DFT results

Within r2SCAN+U, MnSb2O6 [P-31m] is found to have a nearest neighbours (Sb–O) of 1.99 Å and a nearest neighbours (Mn–O) of 2.25 Å. Within r²SCAN, La2Rh3CuGe4 [P-4m2, No. 115] is found to have a nearest neighbours (Rh–Ge) of 2.46 Å, a nearest neighbours (Cu–Ge) of 2.51 Å and a nearest neighbours (La–Ge) of 3.28 Å. Ba2ScInSe5 [Cmc21] was studied in r2SCAN+rVV10, where its gap slope with pressure equals -17.5 meV/GPa, its theoretical gap slope with log volume equals 0.72 eV, its theoretical least direct gap slope with log volume equals 0.66 eV and its hydrostatic bulk modulus equals 41.4 GPa. Within r²SCAN, Lu2Cu2In [P4/mbm, No. 127] is found to have an absorption of a small sphere in water (400 to 700 nm) of 21 μm²/μm³ and an absorption of a small sphere in water (700 to 1350 nm) of 4.9 μm²/μm³. Within r²SCAN, Ca3Si4P6 [P21/m] is found to have an electrons per atom (filled shells, Si 3p) of 2.6, an electrons per atom (filled shells, P 3p) of 4.2 and a band centre from the valence band top (filled shells, P 3p) of -2.94 eV. Within r²SCAN, Rb5(HF2)F4·2H2O [Pccn, No. 56] is found to have a volume of 15.6 Å³/atom. FeCo7 [Immm, No. 71] was studied in r²SCAN, where its net magnetic moment equals 2.03 μB/atom. Mg3P2 [Ia-3] was studied in r²SCAN, where its r2SCAN gap without the coupling equals 1.97 eV. Experimentally, it has a band gap of 1.6 eV (approximate value).